DFT results

Formula	Symmetry	Case	Theory	Result
W3Se4STe	P1	-	PET-OMat-S+D3(BJ) (machine-learned potential)	Voigt–Reuss–Hill shear modulus 33.64 GPa; polycrystalline Young's modulus (Hill) 83.74 GPa; frequency of the highest optical mode at Γ in the computed cell 382.3 cm-1; ΔH_mix relative to W3S5Te (Cm) and W3Se5Te (Cm) 1.883 meV per atom; Poisson's ratio (Hill) 0.244
FeNiZn2	P4/mmm	Au substitutional on Ni, 1-in-8 replacement	PBEsol+DMFT	maximum long-time d-shell magnetic moment in the paramagnetic phase 2.091 μB; maximum short-time (τ = 0) d-shell moment 2.431 μB
Sc3In2AlN6	P-3m1	O substitutional on N (site 3 of 3), 1-in-18 replacement	MACE-MPA-0+D3(BJ) (machine-learned potential)	substitutional energy -2.53 eV
ZrTiN2(0 0 1) slab	I41/amd	d_slab = 4.4 Å	r²SCAN	surface formation energy 1.54 J m⁻²
Ca4Mg(1 1 0) slab	P-421c	d_slab = 14.9 Å	HSE06	calculated band gap 0.00 eV
VNi2Si3	P-4m2	neutral interstitial C atom, 24-atom supercell, referenced to the pure elements	PBEsol	formation energy E_f 1.47 eV
SrCa3Cd4P6	Cm	-	PBEsol	calculated band gap 0.56 eV
Hf3Ni2Si4	C2/m	Al substitutional on Si (3-fold site), 1-in-12 replacement	r²SCAN	a 9.609 Å; unit-cell edge length b 3.922 Å; unit cell dimension c 7.579 Å; doped-site bond distance d_avg, averaged over the 3 nearest neighbours 2.380 Å; relative variation of the volume per atom 0.948 %